| Compound | Symmetry | Case | measured | Theory | Remark | Formation energy [eV per atom] |
|---|---|---|---|---|---|---|
| ordered Hf<sub>1.5</sub>Ti<sub>1.5</sub>N<sub>2</sub>O<sub>3</sub> | No. 8 | - | - | r2SCAN | - | -2.85 |
| ZrNbTi<sub>2</sub>O<sub>8</sub> | No. 21 | - | - | LAK | doubtful: it includes the strain energy of another functional's geometry | -3.36 |
| ZnSnO3 | C2/m | - | - | PBEsol | - | -1.62 |
| PbSrHf<sub>2</sub>O<sub>6</sub> | No. 187 | - | - | PBEsol | - | -2.62 |
| ZnSnAs<sub>2</sub> | No. 160 | - | ZnSnAs2 (I-42d): formation enthalpy -58.6 kJ/mol | PBEsol | - | -0.12 |
| AlB2-type CaSi<sub>2</sub> | - | - | CaSi2 (R-3m): formation enthalpy -151 kJ/mol | PBEsol | - | -0.37 |
| WMo<sub>2</sub>Si<sub>6</sub> | No. 21 | - | - | PBE | doubtful: it includes the strain energy of another functional's geometry | -0.39 |
| NiPdGe | No. 129 | - | - | PBE | doubtful: it includes the strain energy of another functional's geometry | -0.40 |
| ordered Hf<sub>0.75</sub>Zr<sub>0.25</sub>O<sub>2</sub> | No. 15 | - | - | TPSS | doubtful: it includes the strain energy of another functional's geometry | -3.55 |
| ordered Hg<sub>0.25</sub>Zn<sub>0.75</sub>S<sub>0.5</sub>Se<sub>0.5</sub> | No. 156 | - | - | SevenNet-0 (machine-learned potential) | - | -0.59 |
| Pb<sub>2</sub>HfSnO<sub>6</sub> | No. 123 | - | - | PBE | - | -1.87 |
| ordered Hf<sub>0.5</sub>Zr<sub>0.5</sub>SiO<sub>4</sub> | No. 8 | - | - | r2SCAN | - | -3.19 |
| Ta2O5 | Pbam | - | Ta2O5 (phase not stated): formation enthalpy -3.028 eV/atom (298 K, combustion calorimetry) | PBE | doubtful: it includes the strain energy of another functional's geometry | -2.74 |
| ordered Zr<sub>0.5</sub>Hf<sub>0.5</sub>O<sub>2</sub> | No. 13 | - | - | PBEsol | - | -3.56 |
| high quartz (SiO<sub>2</sub>) | - | - | SiO2 (phase not stated): formation enthalpy -217.7 kcal/mol, or -3.147 eV/atom (298 K, crystalline) | PBE | - | -2.68 |
| GeBiSbSe<sub>4</sub> | - | nanosheet | - | optB88-vdW | - | -0.25 |
| ordered Zr<sub>0.5</sub>Ti<sub>0.5</sub>Se<sub>1.5</sub>Te<sub>0.5</sub> | No. 11 | - | - | r²SCAN+rVV10 | doubtful: it includes the strain energy of another functional's geometry | -1.27 |
| ZrPtS<sub>4</sub> | No. 2 | - | - | rev-vdW-DF2 | doubtful: it includes the strain energy of another functional's geometry | -1.04 |
| ordered Cd<sub>0.5</sub>Zn<sub>0.5</sub>S | No. 156 | - | - | PBE | - | -0.71 |
| Ga5AlN6 | Cm | - | - | PBEsol | - | -0.77 |
| ordered NbS<sub>1.5</sub>Te<sub>0.5</sub> | No. 31 | - | - | PBE+D3(BJ) | - | -0.99 |
| ZrTaNb<sub>2</sub>N<sub>4</sub> | No. 166 | - | - | LDA | doubtful: it includes the strain energy of another functional's geometry | -1.83 |
| HfMoS3Te | P3m1 | - | - | PBE+D3(BJ) | - | -0.93 |
| NiFe5Pt2 | Cmmm | - | - | WC | doubtful: it includes the strain energy of another functional's geometry | -0.10 |